DFT results

IrTiSc (No. 62), Mössbauer hyperfine parameters of 193Ir | r²SCAN | Mössbauer quadrupole splitting of iridium 4.54 mm/s | EFG tensor eigenvalue V$_{zz}$ for Ir 28.8 ×10²¹ V/m² | EFG asymmetry parameter η at the Ir site 0.36
KAuI$_{4}$O$_{12}$ (No. 1), Mössbauer hyperfine parameters of 197Au | r²SCAN | Mössbauer quadrupole splitting of gold 1.45 mm/s | EFG tensor eigenvalue V$_{zz}$ for Au 13.6 ×10²¹ V/m² | EFG asymmetry parameter η at the Au site 0.18
Ga$_{3}$Ir$_{4}$Cr (No. 123), Mössbauer hyperfine parameters of 193Ir | r²SCAN | Mössbauer quadrupole splitting of iridium -0.51 mm/s | EFG tensor eigenvalue V$_{zz}$ for Ir -3.32 ×10²¹ V/m²
Ir$_{4}$Yb$_{3}$Ge$_{13}$ (No. 223), Mössbauer hyperfine parameters of 193Ir | r²SCAN | Mössbauer quadrupole splitting of iridium 1.01 mm/s | EFG tensor eigenvalue V$_{zz}$ for Ir 6.56 ×10²¹ V/m² | EFG asymmetry parameter η at the Ir site 0.00
IrAg$_{2}$Ca$_{2}$O$_{6}$ (No. 12), Mössbauer hyperfine parameters of 193Ir | r²SCAN | Mössbauer quadrupole splitting of iridium -4.49 mm/s | EFG tensor eigenvalue V$_{zz}$ for Ir -28.9 ×10²¹ V/m² | EFG asymmetry parameter η at the Ir site 0.21
C16H10AuN6NaS6 (P21/c), 197Au Mössbauer spectrum | r2SCAN+rVV10 | Mössbauer quadrupole splitting of gold 2.33 mm/s | EFG tensor eigenvalue V$_{zz}$ for Au 20.6 ×10²¹ V/m² | EFG asymmetry parameter η at the Au site 0.64
orthorhombic LaMgAuAl<sub>2</sub> (Imm2), 197Au Mössbauer spectrum | r²SCAN | Mössbauer quadrupole splitting of gold 1.42 mm/s | EFG tensor eigenvalue V$_{zz}$ for Au 12.5 ×10²¹ V/m² | EFG asymmetry parameter η at the Au site 0.66
Ga$_{4}$AuPd$_{3}$Ba$_{2}$ (No. 115), Mössbauer hyperfine parameters of 197Au | r²SCAN | Mössbauer quadrupole splitting of gold 2.21 mm/s | EFG tensor eigenvalue V$_{zz}$ for Au 20.8 ×10²¹ V/m² | EFG asymmetry parameter η at the Au site 0.00